Calculated properties

With HSE06, we obtain for NiTl2Cl3F (space group #71) a computed band gap of 3.39 eV.

With HSE06, we obtain for Pt2MgLi2Si2 (space group #166) a computed band gap of 0.00 eV.

With HSE06, we obtain for KBN2H6 (space group #4) a computed band gap of 5.99 eV.

Calculations on CrFeO2F2 (space group #25) with HSE06 yield a computed band gap of 3.29 eV.

Calculations on LaCa2NaO4 (space group #10) with HSE06 yield a computed band gap of 4.19 eV.

Calculations on VK2RbBr6 (space group #146) with HSE06 yield a computed band gap of 2.91 eV.

Calculations on Pd8Sb2Te (space group #12) with HSE06 yield a computed band gap of 0.00 eV.

With HSE06, we obtain for PtNiFe2 (space group #119) a computed band gap of 0.00 eV.

Calculations on SnTiZrC (space group #186) with HSE06 yield a computed band gap of 0.00 eV.

With r2SCAN, we obtain for In6PdRh5 (space group #65) a computed band gap of 0.00 eV.

With r2SCAN, we obtain for AgSr6Ba3 (space group #11) a computed band gap of 0.00 eV.

Calculations on C18H34MgN4O14 (space group #2) with HSE06 yield a computed band gap of 4.17 eV.

With GW (G₀W₀@r2SCAN), we obtain for aluminum orthoarsenate (space group #152) a computed band gap of 8.01 eV.

With HSE06, we obtain for MgAg2K2Cl6 (space group #166) a computed band gap of 4.11 eV.

Calculations on V4Mn2Na6O15 (space group #13) with HSE06 yield a computed band gap of 3.09 eV.

Calculations on MgCdGe2As4 (space group I-4) with HSE06 yield a computed band gap of 1.12 eV.